First-principles data

We ran HSE06 on a (0001)-oriented Sb4SiTe7 surface (P-3m1) (outermost layer Te, subsurface Sb, Te and Si, from the bulk band edges) and found that its electron affinity is 4.1 eV.
When a (010)-oriented β-nickel pyroarsenate surface (C2/m) (outermost layer Ni, subsurface 2 O, from the bulk band edges) is calculated with r2SCAN+U, the electron affinity is 4.2 eV.
When a (001)-oriented C4H7N8NaO3 surface (P-1) (outermost layer O, subsurface NaH, from the bulk band edges) is calculated with HSE06, the electron affinity is 2.7 eV.
We ran r2SCAN on a (001)-oriented surface of Mg2V2O7 (magnesium pyrovanadate) (C2/c) (outermost layer Mg, subsurface O, from the bulk band edges) and found that its electron affinity is 4.3 eV.
When a (110)-oriented PbTe2 surface (Pa-3) (outermost layer PbTe2 (out of Pb2Te2), subsurface Te, from the bulk band edges) is calculated with r2SCAN+rVV10, the electron affinity is 3.9 eV.
We ran HSE06 on a (001)-oriented α-silver(II) fluoride surface (outermost layer F, subsurface Ag, from the bulk band edges) and found that its electron affinity is 6.0 eV.
We ran r2SCAN on the (001) surface of PrHo3S6 (P21/m) (ending in S over HoS, from the bulk band edges) (remark: 4f levels left out) and found that its electron affinity is 4.0 eV.
We ran HSE06 on a (110)-oriented tetragonal thallium monosulfide surface (I4/mcm) (outermost layer half a plane of Tl, subsurface S, from the bulk band edges) and found that its electron affinity is 3.6 eV.
We ran r2SCAN on the (12-30) surface of Gd3MnAlS7 (P63) (ending in 2 S over S, from the bulk band edges) and found that its electron affinity is 4.2 eV.
When a (100)-oriented surface of BaTa2O6 (barium metatantalate) (Pbam) (outermost layer O, subsurface O and O, from the bulk band edges) is calculated with HSE06, the electron affinity is 2.7 eV.
When the (112) surface of Ge5Si11 (Cm) (ending in Ge3Si5 over Ge2Si6, from the bulk band edges) is calculated with HSE06, the electron affinity is 4.0 eV.
When a (101)-oriented CuIrSiS4 surface (Imma) (outermost layer half a plane of Si, subsurface Cu, from the bulk band edges) is calculated with r2SCAN, the electron affinity is 4.2 eV.
When a (010)-oriented surface of Na4SnO4 (sodium orthostannate) (P-1) (outermost layer O, subsurface O and 2 Na, from the bulk band edges) is calculated with r2SCAN, the electron affinity is 3.8 eV.
When a (11-20)-oriented Sr4Zn3F14 surface (P-62m) (outermost layer 2 F, subsurface 2 F and Sr4F2, from the bulk band edges) is calculated with HSE06, the electron affinity is 1.5 eV.
When a (10-17)-oriented ordered Sr0.5Ca0.5Se0.5S0.5 surface (R3m) (outermost layer half a plane of Se, subsurface Ca, from the bulk band edges) is calculated with HSE06, the electron affinity is 2.5 eV.
When a (100)-oriented delta-gadolinium pyrosilicate surface (Pnma) (outermost layer Si, subsurface 2 O, from the bulk band edges) is calculated with HSE06, the electron affinity is 0.8 eV.
When a (001)-oriented BaNd2CoS5 surface (I4/mcm) (outermost layer half a plane of S, subsurface Nd2S, from the bulk band edges) is calculated with r2SCAN (remark: 4f levels left out), the electron affinity is 4.9 eV.
When a (100)-oriented Sr3Fe2WO9 surface (C2/m) (outermost layer O, subsurface O, from the bulk band edges) is calculated with HSE06, the electron affinity is 3.6 eV.
We ran r2SCAN on a (001)-oriented surface of KAgF4 (potassium tetrafluoroargentate(III)) (I4/mcm) (outermost layer half a plane of Ag, subsurface 2 F, from the bulk band edges) and found that its electron affinity is 7.3 eV.
When a (101)-oriented surface of Cs2WO4 (cesium tungstate) (Pnma) (outermost layer 2 O, subsurface Cs, from the bulk band edges) is calculated with HSE06, the electron affinity is 0.6 eV.
When a (110)-oriented Cs3AlGe2O7 surface (C2/c) (outermost layer half a plane of Cs4O2, subsurface Ge, from the bulk band edges) is calculated with r2SCAN, the electron affinity is 0.2 eV.
We ran r2SCAN+U+rVV10 on the (22-1) surface of Fe3(PO4)2·8H2O (C2/m) (ending in 2 H (out of FePOH2) over H, O2H (out of O3H2), O (out of OH), H (out of OH), OH (out of O3H2), FePO (out of FePOH2) and OH2, from the bulk band edges) and found that its electron affinity is 1.4 eV.
We ran r2SCAN on the (110) surface of Cu2GaBS4 (I-4) (ending in S over CuGa, from the bulk band edges) and found that its electron affinity is 3.2 eV.
When a (01-11)-oriented Ba5V5O14 surface (P-3m1) (outermost layer Ba, subsurface O, from the bulk band edges) is calculated with HSE06, the electron affinity is 1.5 eV.